r2SCAN shifted to the HSE06 gap gives LaAcO<sub>2</sub>Te [I4mm, #107] an optical absorption edge at 1 μm⁻¹ (direct transitions only) of 3.06 eV, a calculated excess of the optical onset over the energy gap of 0.18 eV, an optical absorption edge at 10 μm⁻¹ (direct transitions only) of 3.23 eV, a direct-transition absorption coefficient α(589 nm) of 0.00 per μm and an ideal solar conversion efficiency of a 0.5 micron thick PV cell without phonon-assisted absorption of 3.6 %.